First-principles data

According to HISS, Ti<sub>3</sub>MgO<sub>6</sub>(11-20) surface in R-3, rhombohedral (5.2 Å thin film) has a computed band gap of 2.20 eV.
According to DFT (r2SCAN), CdMg<sub>2</sub>Se<sub>3</sub>(010) surface in Cc, monoclinic (19.0 Å thin film) has an ionization potential of 6.43 eV.